Q: What does DFT (r2SCAN) give for In4Au8Bi3Sb (Fmm2, orthorhombic)?
A: The calculated bandgap is 0.00 eV.

Q: What does DFT (r2SCAN) give for substitutional Zn on the Mg site (next to 3 Mg, 1 Pd and 3 Rh) in Mg6Rh2Pd (P-3m1, trigonal) (1 in 24)?
A: The a-axis lattice constant is 4.512 Å, the c-axis length is 8.459 Å, the ⟨d⟩ from the doped site to its 7 NNs is 2.643 Å and the relative change in volume per atom is -0.858 %.